* Y2N (space group R-3m): rev-vdW-DF2 volume 20.6 Å³ per atom